Calculated properties

Calculations on an isolated pair of neutral H and He atoms (lowest electronic state found, the interaction energy over the bare nuclei's repulsion) with scalar-relativistic r²SCAN (remark: not checked against measurements) yield a screening function of the repulsive pair potential at 1.2 Å of 0.0423, a screening function of the repulsive pair potential at 1.3 Å of 0.0340, a screening function of the repulsive pair potential at 1.4 Å of 0.0271, a screening function of the repulsive pair potential at 1.5 Å of 0.0214, a screening function of the repulsive pair potential at 1.6 Å of 0.0167 and a screening function of the repulsive pair potential at 1.8 Å of 0.00990. With scalar-relativistic r²SCAN, we obtain for an isolated neutral O–Rh atom pair (interaction energy as a fraction of the bare internuclear repulsion, lowest state identified) (remark: not checked against measurements) a screening function of the repulsive pair potential at 1 Å of 0.00712, a screening function of the repulsive pair potential at 1.1 Å of 0.00414, a screening function of the repulsive pair potential at 1.2 Å of 0.00202, a screening function of the repulsive pair potential at 1.3 Å of 0.000554, a screening function of the repulsive pair potential at 1.4 Å of -0.000415 and a screening function of the repulsive pair potential at 1.5 Å of -0.00101. Calculations on an isolated neutral N–Cs atom pair (interaction energy as a fraction of the bare internuclear repulsion, lowest state identified) with scalar-relativistic r²SCAN (remark: not checked against measurements) yield a screening function of the repulsive pair potential at 1.8 Å of 0.000211, a screening function of the repulsive pair potential at 2 Å of -0.000104 and a screening function of the repulsive pair potential at 2.2 Å of -0.000411. Calculations on an isolated neutral As–Y atom pair (interaction energy as a fraction of the bare internuclear repulsion, lowest state identified) with scalar-relativistic r²SCAN (remark: not checked against measurements) yield a screening function of the repulsive pair potential at 0.7 Å of 0.0236, a screening function of the repulsive pair potential at 0.8 Å of 0.0164, a screening function of the repulsive pair potential at 0.9 Å of 0.0118, a screening function of the repulsive pair potential at 1 Å of 0.00858, a screening function of the repulsive pair potential at 1.1 Å of 0.00626 and a screening function of the repulsive pair potential at 1.2 Å of 0.00452.